DFT results

gas-phase reaction cyclo[C(CHCH3)CHCHCHCH] → cyclo[C(CHCH2)CHCHCHCH] + H
functional: r2SCAN-D4//PBE0-D3(BJ)
ΔH_298K of reaction: 314.2 kJ mol⁻¹

gas-phase addition Ta((CH3)3CN)(N(CH3)2)3 + SiH4 → TaH(SiH3NC(CH3)3)(N(CH3)2)3
functional: r2SCAN-D4//ωB97X-D3(BJ)
remark: not checked against measurements
298 K reaction enthalpy: -18.7 kJ mol⁻¹

the gas-phase reaction AsH2(OiPr) → AsH2(OH) + propene
functional: ωB97M(2)//PBE0-D3(BJ)
remark: not checked against measurements
ΔH_298K for the reaction: 72.2 kJ mol⁻¹

the gas-phase protolysis TiBr4 + (CH3)2NNH2 → Ti(CH3N(CH3)NH)Br3 + HBr
functional: ωB97M-V//ωB97X-D3(BJ)
remark: this method missed its lab check on transition metals' reaction enthalpies
298 K reaction enthalpy: -17.2 kJ mol⁻¹
molar Gibbs energy change on reaction at 100 °C and a pressure of 1 bar: -11.4 kJ mol⁻¹
molar Gibbs energy change on reaction at 200 °C and a pressure of 1 bar: -10.0 kJ mol⁻¹
molar Gibbs energy change on reaction at 300 °C and a pressure of 1 bar: -8.8 kJ mol⁻¹
molar Gibbs energy change on reaction at 400 °C and a pressure of 1 bar: -7.8 kJ mol⁻¹

gas-phase reaction AlH2(OH) → AlH + H2O
functional: PBE0-D3(BJ)
remark: not checked against measurements
ΔH_298K for the reaction: 249.7 kJ mol⁻¹
molar reaction entropy Δ_rS_m at 298 K and 1 bar: 124 J/(mol K)

the gas-phase oxidative addition Pt(CH3)2(CO)2 + NH3 → PtH(CH3)2(NH2)(CO)2
functional: r2SCAN-D4//ωB97X-D3(BJ)
remark: the same calculation in ωB97M-V missed its lab check on transition metals' reaction enthalpies
298 K reaction enthalpy: 146.8 kJ mol⁻¹

homogeneous gas reaction Al(C₂H₅)₃ + OH → Al(CH₃CH)(C₂H₅)₂ + H₂O (abstraction route)
functional: PBE0-D3(BJ)//ωB97X-D3(BJ)
298 K reaction enthalpy: -105.4 kJ mol⁻¹

the gas-phase reaction SiCl3(CH2CH2CH3) + Si(OOH)(OSiH3)3 → Si(OSiH3)3(OOSiCl2(CH2CH2CH3)) + HCl, second reactant: a molecular model of a hydroperoxide; surface modeled: silica
functional: r2SCAN-D4//ωB97X-D3(BJ)
remark: not checked against measurements
298 K reaction enthalpy: -15.0 kJ mol⁻¹

gas-phase reaction SiHMe3 + NH3 → SiMe3(NH2) + H2
functional: CCSD(T)//PBE0-D3(BJ)
ΔH_298K for the reaction: -46.0 kJ mol⁻¹

bimolecular gas-phase addition step BH₃ + MoO₂Br₂ → MoH(O)(BH₂O)Br₂
functional: r2SCAN-D4//ωB97X-D3(BJ)
remark: not checked against measurements
298 K reaction enthalpy: -87.1 kJ mol⁻¹

gas-phase ligand-exchange reaction ZrCl₄ + Al(C₂H₅)₃ → Zr(C₂H₅)Cl₃ + Al(C₂H₅)₂Cl
functional: CCSD(T)//ωB97X-D3(BJ)
remark: not checked against measurements
298 K reaction enthalpy: 5.2 kJ mol⁻¹

gas-phase H₂ oxidative addition to the (acac)Cu fragment giving (acac)CuH₂, acac: acetylacetonate
functional: ωB97M-V//ωB97X-D3(BJ)
remark: this method missed its lab check on transition metals' reaction enthalpies; a species has a lower, rearranged form; a species is a high-lying triplet, not what would really form
298 K reaction enthalpy: 254.5 kJ mol⁻¹
molar Gibbs energy change on reaction at 100 °C and a pressure of 1 bar: 287.0 kJ mol⁻¹
molar Gibbs energy change on reaction at 200 °C and a pressure of 1 bar: 296.0 kJ mol⁻¹
molar Gibbs energy change on reaction at 300 °C and a pressure of 1 bar: 305.0 kJ mol⁻¹
molar Gibbs energy change on reaction at 400 °C and a pressure of 1 bar: 313.9 kJ mol⁻¹